When Cu16Zn8Ge7TeS32 in P-4, No. 81 is calculated with DFT (r2SCAN), the mean atomic volume is 18.8 Å^3/atom.
We ran DFT (r2SCAN) on La3CuS5 in Pnma and found that its mass density is 5.12 g/cm³, its energy relative to competing phases is 18 meV atom⁻¹ and its atomisation energy per atom is 5.52 eV atom⁻¹.
We ran DFT (r2SCAN) on Ti3Co2Au2 in I4/mmm, No. 139 and found that its mean atomic volume is 15.0 Å^3/atom.
We ran hybrid DFT (HSE06) on La7Cu16InO32 in P2, No. 3 and found that its E_f is -1.57 eV atom⁻¹.